{"compound": "K2Co(HPO3)2·2H2O", "space_group": "C2/m", "system": "(100) surface, ending in H over K, from the bulk band edges", "method": "r²SCAN+U", "electron affinity χ [eV]": 1.1}